Computed values

Nb7Ru6B8 (P6/m) was studied in DFT (r2SCAN), where its bulk modulus B_0 equals 291 GPa.